DFT results

BEEF-vdW predicts that the (100) Li₃ClI₂ surface (space group Imm2, no. 44) (6.4 Å film) (remark: doubtful: it includes the strain energy of another functional's geometry) has a surface energy of 0.19 J m⁻².

PET-OMat-S (machine-learned potential) predicts that the (010) FePd₅ surface (space group Cmmm, no. 65) (11.4 Å film) has a surface energy of 1.47 J m⁻².

sX-LDA gives the (110) surface of In2AsBi (space group I-42d) (4.6 Å film) (remark: doubtful: it includes the strain energy of another functional's geometry) a surface energy of 0.41 J m⁻².

DFT-HSE06 gives the (100) ordered CdSn₀.₅Si₀.₅P₂ surface (space group I4̄, no. 82) (11.5 Å film) a surface energy of 0.85 J m⁻².